First-principles data

[r2SCAN+SOC] La3Zn3Ge2SbO14 (P321, No. 150), holes (remark: The holes are so heavy that they may hop rather than move in bands, which the calculation assumes): S at carrier concentration 1e+18 cm⁻³ and T = 300 K = 734 μV K⁻¹, S at carrier concentration 1e+19 cm⁻³ and T = 300 K = 536 μV K⁻¹, S at carrier concentration 1e+20 cm⁻³ and T = 300 K = 338 μV K⁻¹, S at carrier concentration 1e+21 cm⁻³ and T = 300 K = 149 μV K⁻¹